Formula, Symmetry, System, Theory, Remark, Result
"hydroxyl-terminated m-HfO2 (-111), 2.3 terminal plus 2.3 bridging OH per nm², at a HF coverage of 0.8 per nm²", -, "reaction HF(g) → HF(surface, split or whole), 1.31 nm² surface cell", r2SCAN+rVV10, not checked against measurements, "coverage-averaged reaction energy, 0 → this coverage -2.04 eV"
Al(CH3)Br/Al3Sc(111) with mixed Al/Sc termination, -, -, rev-vdW-DF2, -, "total net Bader charge summed over the adsorbate atoms -0.35 e; adsorbate-induced work function change, one adsorbate per 1.16 nm² 0.04 eV; top harmonic vibrational frequency of the adsorbed species 3022 cm^-1"
bare siloxane-terminated α-quartz SiO2(0001), -, "reaction BCl3 → BCl2* + Cl* (dissociative adsorption), 1.44 nm² supercell", HSE06-D3(BJ)//r2SCAN+rVV10, one edge is a state of the slab's back, calculated gap between the highest occupied and lowest unoccupied levels of the unreacted thin slab (surface states included) 7.71 eV; highest occupied orbital energy E_HOMO of the unreacted slab (vacuum level at zero) -9.71 eV; lowest unoccupied energy level of the starting slab with respect to vacuum -2.00 eV; calculated electronic gap of the thin slab model with its surface states in the TS structure 6.50 eV
isolated K atom on substrate-free 1H-WSe2 single layer with a same-side Se vacancy pair on nearest-neighbour sites of the upper face, -, -, RPBE on r2SCAN+rVV10 geometries, not checked against measurements, "E_a for penetration of the sheet from above, from the landing site 8.18 eV; E_a for penetration of the sheet from below, from the landing site 7.73 eV"
wurtzite AlN, P63mc, "interstitial Ni, neutral, 1e20 defects/cm³, 300 K, relaxation-time approximation", HSE06 (partly with r2SCAN force constants) + T-matrix and Boltzmann transport, the same calculation in r2SCAN missed its lab check, frequency below which phonons contribute 50% of κ_L 3.5 THz; phonon MFP at 50% thermal conductivity accumulation 210 nm
W(110) (clean surface), -, "reaction Ru(tmm)(CO)3 → C7H5O3Ru* + H* (by C-H scission; Ru(tmm)(CO)3 = tricarbonyl(trimethylenemethane)ruthenium) at a full inhibitor layer of trimethoxy(propyl)silane (bound by Si(nPr)(OMe)3 → SiC5H13O2* + CH2O* + ½ H2; 2.0 per nm²), less one molecule per cell,, 1.48 nm² supercell", r2SCAN+rVV10, not checked against measurements; the reference layer relaxed to a lower form, "saddle-point energy relative to the isolated reactants -4.40 eV; E_a from the adsorbed state 0.15 eV; change in transition-state energy on inhibition, inhibited minus uninhibited, most favourable site on each surface 1.37 eV; final-state energy with products adsorbed, relative to reactants at infinite separation -5.30 eV"
trisilicon tetranitride, -, "recoiling Si atom, β-Si3N4 prototype, PKA CN = 4 (N), N = 182 atoms, T = 0 K, v_0 at ≈3° to [-1010] and 55° to a PKA→neighbor bond, impact parameter b = 0.9 Å for N 3.2 Å downrange", r2SCAN molecular dynamics, not checked against measurements, threshold displacement energy for any permanent damage 70.8 eV; TDE for Frenkel pair production (PKA or any other atom) 70.8 eV
gas-phase reaction SnH2Br2 → SnHBr2 + H, -, -, a collision-limit estimate on ωB97M(2)//PBE0-D3(BJ), not checked against measurements, log10 of the upper-bound first-order rate constant (s⁻¹) in the high-pressure limit at 200 °C -16.0; log10 of the upper-bound first-order rate constant (s⁻¹) in the high-pressure limit at 300 °C -10.2; log10 of the upper-bound first-order rate constant (s⁻¹) in the high-pressure limit at 400 °C -6.2
β-Ga2O3 (C2/m) with B on 8.33% of the Ga sites (3.2×10²¹ cm⁻³), -, "periodic array of neutral dopants, site beside 4 O, at the undoped r2SCAN lattice, no spin-orbit coupling", TASK on r2SCAN geometries, not checked against measurements, E_V(doped) − E_V(undoped) with the host cores aligned -0.017 eV; Bloch spectral weight of the VB edge 59 %; proportion of the VBM wavefunction residing on B 0.0 %; ΔE_C on doping (host-core aligned) 0.156 eV; conduction-band-edge spectral weight after doping 93 %; B contribution to the conduction band minimum 1.0 %
the transition state in the aqueous cleavage of the Ti-O bond of TiF3-OTi(OH)3 (a cluster model of TiO2) by OH⁻, -, "3 further explicit waters, etchant at 1 mol/L, hydrolysis; at this point: Ti-O breaks", ωB97M-V/SMD//B3LYP-D4, -, Ti-O WBO (bond to leaving group) 0.04; IAO-derived charge of the titanium center 1.57 e; leaving O atom charge (IAO) -0.81 e
OH-terminated a-WO3 (4.1 OH/nm²) as a model for tungsten native oxide, -, "reaction C2H5O* → C2H4 + O* + H* at a full inhibitor layer of ethanol (bound by EtOH + OH* → C2H5O* + H2O; 3.4 per nm²), 1.46 nm² supercell", transition-state theory on optB88-vdW//r2SCAN+rVV10, "r2SCAN+rVV10 missed its lab check on layers' densities and losses; a lower path may exist; may be too low, as electrons probably enter the slab's coarsely sampled conduction band; one patch of a glass that a learned potential made; the loss may only thin the layer; with estimated vibrations", "log10 of the net rate per site in s⁻¹ at 150 °C, ignoring competing reactions -4.8; log10 of the net rate per site in s⁻¹ at 250 °C, ignoring competing reactions -1.4; log10 of the net rate per site in s⁻¹ at 350 °C, ignoring competing reactions 1.0; log10 of the net rate per site in s⁻¹ at 450 °C, ignoring competing reactions 2.7"
an adlayer of NO on Al/Ni-terminated NiAl(110), -, 0.94 nm² cell, RPBE//rev-vdW-DF2, not checked against measurements, "average chemisorption or physisorption energy per adsorbate at 17.0 per nm², negative if bound -0.31 eV"
amorphous Ga-Zn-O with Ga:Zn = 1:5, -, "O atom (bonded to 3 Zn; 3.93 Å from the defect) at interstitial H (charge -1; as a hydroxyl; nearest metals Zn at 2.4 Å, Zn at 2.4 Å, Zn at 2.6 Å, Zn at 2.6 Å and Zn at 3.3 Å)", LAK on r2SCAN geometries, "such values missed their lab check; a learned potential made the glass; it may ionize in a larger cell; metals trap two of the electrons, and in HSE06 such forms are almost never as stable as charge +1; includes a lasting rearrangement of the glass", ¹⁷O quadrupolar coupling constant C_Q 4.00 MHz
process Mo(NH3)Cl3(a) → Mo(HCl)(NH2)Cl2(a) on a β-Mo2N(001) slab terminated by Mo/N, -, -, RPBE//rev-vdW-DF2, this method puts whole depositions too far uphill, "reaction energy relative to isolated adsorbed species, without coadsorbate interactions 1.26 eV"
tetragonal (P42/nmc) Hf0.75Zr0.25O2 with Ga on 6.25% of the cation sites and compensating vacancies on 1.56% of the O sites, -, "stress-free, one quasi-random Hf23Zr7Ga2O63 cell", GGA-PBEsol, "not checked against measurements; the tetragonal cell is distorted, and is tetragonal only on average; the cell is held, and may deform if free; the atoms moved further after the cell was relaxed, which leaves some stress", ε_∞ (mean) 5.14
an interstitial N2 molecule in amorphous In-Ga-Zn oxide (In:Ga:Zn = 2:2:1), -, "at a site beside a void where it rests at charge 0 as an N2 molecule, with N bonded to no metal, and N bonded to no metal, Fermi level at the conduction band minimum, against N2 gas", DD-PBE0, a learned potential made the glass; not checked against measurements; without dispersion; one site in one model, E^f (q = 0) 1.51 eV